Computed values

La$_{2}$LuAlO$_{6}$ (C2/m) by TPSS → electron band mass 0.99 m_e
AlBP2 (P-6m2) by PBE+D3(BJ) (remark: doubtful: the cell's symmetry or starting geometry may have kept it from a lower structure) → unit-cell edge length a 3.274 Å, c lattice constant 26.59 Å, volumetric mass density 2.683 g cm⁻³, average nearest-neighbor distance 2.099 Å, minimum first-shell coordination distance d$_{min}$ of P 1.890 Å, longest P bond length in the first coordination shell 2.356 Å